First-principles data

PBEsol gives TiTa$_2$Mo$_6$ (P$\bar{3}$1m, #162) a V/N of 15.8 Å³/atom.